compound	case	functional	result
Pca2₁ HfO2 with 6.25% Y on cation sites, compensated by vacancies on 1.56% of O sites	(111) epitaxial film, 0% biaxial strain, alloy modeled by one Hf30Y2O63 SQS	r2SCAN+rVV10	mean Born effective charge of Y 3.96 e; mean Born effective charge of Hf 5.17 e; mean Born effective charge of O -2.59 e
P21/c monoclinic phase of ZrO2 with Y dopants at 6.25% of cation sites and charge-neutralizing O vacancies at 1.56% of sites	lattice-matched to the polar phase's (111) plane under +2% biaxial strain, own minimum-energy orientation, cation disorder from a single Zr30Y2O63 SQS	r2SCAN+rVV10	mean Born effective charge of Y 3.95 e; mean Born effective charge of Zr 5.28 e; mean Born effective charge of O -2.64 e
Y,W-codoped polar orthorhombic ZrO2 (Pca2₁) with 12.5% Y and 6.25% W on the cation sites	fully relaxed, single Zr26Y4W2O64 SQS	r2SCAN+rVV10	mean Born effective charge of Y 4.07 e; mean Born effective charge of Zr 5.38 e; mean Born effective charge of W 6.62 e; mean Born effective charge of O -2.65 e